Calculated properties

| compound | system | theory | result |
|---|---|---|---|
| GaN:In (8.33 cat%), layered hexagonal structure with the layers fixed flat | +3% biaxial strain relative to the wurtzite phase's (0001) plane, one Ga$_{44}$In$_4$N$_{48}$ SQS cell | r2SCAN+rVV10 | mean atomic charge of Ga from Bader analysis 1.70 e; mean atomic charge of In from Bader analysis 1.65 e; mean atomic charge of N from Bader analysis -1.70 e |
| Mg-Ta co-doped wurtzite GaN with 4.17% Mg and 2.08% Ta on the cation sites | 0 GPa, Ga$_{45}$Mg$_2$TaN$_{48}$ quasirandom supercell, single configuration | r2SCAN+rVV10 | mean atomic charge of Ga from Bader analysis 1.67 e |